DFT results

According to r²SCAN, Si on La's site next to a vacancy of O in hexagonal La2O3 (P-3m1) (in its lowest form at each charge) (remark: not checked against measurements) has a relaxation volume of the defect with charge +1, electron chemical potential at the VBM of -0.9 Å³, a charge-state +1 relaxation volume, Fermi level pinned to the conduction band edge of -0.6 Å³, a strain derivative of the defect formation energy, dE_f/dε, for biaxial tension in the (001) plane, q = +1, EF at the VBM of 259 meV/%, a strain sensitivity of the defect formation energy under [100] uniaxial tensile stress, signed minimum over orientations (q = +1, Fermi level at VBM) of 44 meV/% and an upper limit over orientations of the formation energy vs. tensile strain slope, uniaxial stress along [100], charge +1, Fermi energy at the valence band edge of 61 meV/%.

At the DD-r²SCAN level, B on Si's site next to In on Si's site in diamond cubic Si (Fd-3m) (in its lowest form at each charge) (remark: the pair may not be bound) shows a relaxation volume of the defect with charge -2, electron chemical potential at the VBM of -5.8 Å³, a charge-state -2 relaxation volume, Fermi level pinned to the conduction band edge of -0.4 Å³, a strain derivative of the defect formation energy, dE_f/dε, for biaxial tension in the (001) plane, q = -2, EF at the VBM of 46 meV/%, a strain sensitivity of the defect formation energy under [110] uniaxial tensile stress, signed minimum over orientations (q = -2, Fermi level at VBM) of 15 meV/% and an upper limit over orientations of the formation energy vs. tensile strain slope, uniaxial stress along [110], charge -2, Fermi energy at the valence band edge of 28 meV/%.

At the HSE06 level, interstitial H in CaF2 (Fm-3m) (in the lowest form on its migration path) (remark: a rival form or path lies close; not checked against measurements) shows a relaxation volume of the defect with charge -1, electron chemical potential at the VBM of 8.6 Å³ and a charge-state -1 relaxation volume, Fermi level pinned to the conduction band edge of -3.6 Å³.

According to r²SCAN, a N substitutional on O in cubic Sc2O3 (lowest formation energy configuration for each q) (remark: not checked against measurements) has a relaxation volume of the defect with charge +2, electron chemical potential at the VBM of 5.4 Å³ and a charge-state +2 relaxation volume, Fermi level pinned to the conduction band edge of 8.1 Å³.

According to RPBE, Zn on a lattice site in Mo (Im-3m) (remark: the same calculation in PBEsol missed its lab check) has a relaxation volume ΔV_rel of -1.3 Å³, a biaxial strain coefficient of the formation energy, (110) plane, tensile strain positive of 22 meV/% and a ∂E_form/∂ε for [100] uniaxial loading with free lateral relaxation, tensile strain positive of 10 meV/%.

At the PBEsol level, the O interstitial in 3C-SiC (F-43m) (ground-state configuration along the migration path) (remark: depends on the cell's size; not checked against measurements) shows a relaxation volume in charge state 0 of 9.9 Å³.

According to DD-r²SCAN, a Mg substitutional on Ga paired with the F interstitial in wurtzite GaN (lowest formation energy configuration for each q) (remark: not checked against measurements) has a relaxation volume in charge state 0 of 12.2 Å³, a slope of the defect formation energy versus biaxial strain in the (001) plane (tensile positive) for charge state 0 of -155 meV/%, a minimum ∂E_form/∂ε over orientations, uniaxial tension along [100] with lateral relaxation, charge state 0 of -58 meV/% and a strain derivative of the defect formation energy for uniaxial stress along [100] (tensile strain positive), charge state 0, maximum over defect orientations of -41 meV/%.

At the HSE06 level, the Br interstitial in alpha-Al2O3 (R-3c) (ground-state configuration along the migration path) (remark: a rival form or path lies close; not checked against measurements) shows a relaxation volume of the defect with charge +1, electron chemical potential at the VBM of 25.9 Å³ and a charge-state +1 relaxation volume, Fermi level pinned to the conduction band edge of 34.1 Å³.